| formula | system | method | remark | shortest bond from adsorbate H to surface Hf [Å] | largest change in Si-H bond length on adsorption [Å] |
|---|---|---|---|---|---|
| SiH(NMe2)3 adsorbed on aminated monoclinic HfO2(001), with 3.8 bridging NH2 and 3.8 bridging OH per nm² | coverage 0.95 per nm², intact | r2SCAN+rVV10 | the surface is metastable, as it has a lower form | 2.45 | 0.014 |